Simulation summary

Compound; Space group; Case; Theory; Remark; Result; expt.
YSiGe; P6/mmm, no. 191; SL with (m, n) = (2, 2); HSE06 hybrid DFT; -; calculated bandgap 0.00 eV; -
Ba2Mg2BiSbH2; P4mm, no. 99; SL with (m, n) = (1, 1); GLLB-SC; -; hole effective mass (harmonic mean over directions) 0.442 m0; -
CsKRbAu3As2; R3m, no. 160; SL with (m, n) = (1, 1); DFT (PBEsol); -; enthalpy of formation -0.47 eV per atom; -
VSi2; I4/mmm, no. 139; -; MACE-MPA-0 (machine-learned potential); -; enthalpy of formation -0.43 eV per atom; VSi2 (hexagonal, P6222): formation enthalpy -122.2 kJ/mol (298 K)
Au2In2Bi; P-3m1, no. 164; -; PET-MAD-S 1.6 (machine-learned potential); -; volume 24.8 Å^3/atom; -
Au2In2Sb; P-3m1; -; r2SCAN meta-GGA; -; enthalpy of formation -0.14 eV per atom; -
CsRbH2Te2; P21/m; 2 + 2 superlattice; r2SCAN meta-GGA; -; hole effective mass (harmonic mean over directions) 0.856 m0; -
Mo2B3; Cmcm, no. 63; -; DFT (PBEsol); -; "D_calc 8.052 g cm⁻³; average nearest-neighbor distance ⟨dNN⟩ 2.001 angstrom; lattice parameter a 3.178 angstrom; cell parameter along the b axis 19.04 angstrom; lattice constant c 3.059 angstrom; mean nearest-neighbour (NN) distance of molybdenum for a coordination number of 7 2.340 angstrom"; -
Cd2ScN; R-3m; -; r²SCAN+D3(BJ); -; volume 18.2 Å^3/atom; -
Sc2Ti2GaGe; P4mm, no. 99; SL with (m, n) = (1, 1); r2SCAN meta-GGA; -; net magnetic moment μ 0.26 μ_B/atom; -
YCu3AsP; P-3m1, no. 164; SL with (m, n) = (2, 2); DFT (PBEsol); -; calculated bandgap 0.00 eV; -
YbPdPtPb; P4/mmm, no. 123; SL with (m, n) = (1, 1); DFT (PBEsol); -; "R(589 nm) 63.36 %; refractive index at a wavelength of 589 nm 2.468; imaginary refractive index (589 nm) 3.862; refractive index at a wavelength of 193 nm 1.231; imaginary refractive index (193 nm) 1.812"; -
GeSeS; Pc, no. 7; SL with (m, n) = (1, 1); r²SCAN+D3(BJ); -; volume 26.1 Å^3/atom; -
LaRuAl3; Pm-3m, no. 221; -; MACE-MPA-0 (machine-learned potential); -; volume 21.3 Å^3/atom; -
CrMoO4; R3m; 1 + 1 superlattice; LAK; doubtful: it includes the strain energy of another functional's geometry; enthalpy of formation -1.78 eV per atom; -
WCo; Pmma; -; r2SCAN meta-GGA; -; mean density of states in a window of roughly ±0.4 eV centred on EF 0.852 states/eV per atom; -